Calculated properties

* ZB gallium arsenide, C interstitial, charge +1, spin 1/2, about C2v symmetry, nucleus: As with 4 Ga at 2.36 to 2.48 Å, 3.53 Å from the atom with the most spin, mean of 2 alike: PBEsol on HSE06 geometries (remark: the isotropic part lacks core polarization; in a test radical the isotropic part was over 25% off the all-electron value) isotropic part of the ⁷⁵As hyperfine interaction 43.3 MHz, b(⁷⁵As) (anisotropic hf term, A∥ = a + 2b) 10.3 MHz